DFT results

| Formula | Space group | Functional | Volume [Å³ per atom] |
|---|---|---|---|
| monoclinic BaCa$_{3}$Zn$_{4}$Ge$_{4}$ | No. 12 | r²SCAN | 23 |